First-principles data

Crystal, Space group, Theory, Shear modulus of elasticity [GPa], Young's modulus E [GPa]
Cu3O4, #15, r²SCAN+U+rVV10, 40, 103
NaSbN2, #122, r²SCAN+rVV10, 34, 89
BaIn2Te4, #66, r²SCAN+rVV10, 12, 32
Bi2Se, P-3m1, r²SCAN+rVV10, 19, 47